DFT results

r2SCAN+U gives monoclinic SrCo(PO$_4$)$_2$ (space group C2/m) an effective mass of electrons of 5.80 m_e.
r2SCAN meta-GGA gives Ca3Ni2Sn7 (space group Cmmm) a wavelength at the reflectance minimum of 550 nm and a R at the reflectance dip of 48 %.
r2SCAN meta-GGA predicts that rhombohedral Sc$_4$RuInGa$_2$ (space group R-3m) has a reflectance (λ = 450 nm) of 52 %, a reflectance (λ = 550 nm) of 47 %, a reflectance (λ = 633 nm) of 47 % and a reflectance (λ = 650 nm) of 49 %.
r2SCAN+rVV10 gives rhombohedral CrMo$_2$Se$_2$S$_4$ (space group R3m) a Cr 3d orbital occupancy per atom of 5.0, a DOS-weighted average of E − E$_{VBM}$ over occupied Cr 3d states of -2.29 eV, a Mo 4d orbital occupancy per atom of 5.1, a DOS-weighted average of E − E$_{VBM}$ over occupied Mo 4d states of -3.63 eV, a Se 4p orbital occupancy per atom of 4.3 and a DOS-weighted average of E − E$_{VBM}$ over occupied Se 4p states of -3.21 eV.